DFT results

According to DFT (PBE), AsTaO4 (#65) has a formation energy of -1.92 eV atom⁻¹.